With GGA-PBEsol, we obtain for Ru3PdAl4 [Pmmm] a ΔHf of -0.76 eV atom⁻¹.
Calculations on Ta3Si [Pm-3m] with LDA yield a ΔHf of -0.17 eV atom⁻¹. Experimentally, Ta3Si (P42/n) has a formation enthalpy of -37 kcal/mol (298 K).
Calculations on Pb3SiGe4 [Pmm2] with r²SCAN yield a ΔHf of 0.22 eV atom⁻¹.
Calculations on Ga2AlNAs2 [P3m1] with PET-OMAD-S (machine-learned potential) yield a ΔHf of -0.16 eV atom⁻¹.
Calculations on CaLaTi2O6 [R32] with HSE yield a ΔHf of -3.31 eV atom⁻¹.
Calculations on Pt2Ag3 [Immm] with HSE yield a ΔHf of 0.01 eV atom⁻¹.
Calculations on AgGaSeTe [I2_12_12_1] with r2SCAN+SOC yield a ΔHf of -0.42 eV atom⁻¹.
With r2SCAN+D3(BJ), we obtain for AgCu6In [P-6m2] a ΔHf of 0.03 eV atom⁻¹.
With r²SCAN, we obtain for WPtRh [I4mm] a ΔHf of -0.25 eV atom⁻¹.
Calculations on Sn2HfSiO6 [R3] with rVV10 yield a ΔHf of -2.40 eV atom⁻¹.
With OFR2, we obtain for B4Al2PSb5 [P3m1] a ΔHf of 0.16 eV atom⁻¹.
With rev-vdW-DF2, we obtain for Ta4Rh3Au [I4/mmm] (remark: doubtful: it includes the strain energy of another functional's geometry) a ΔHf of -0.39 eV atom⁻¹.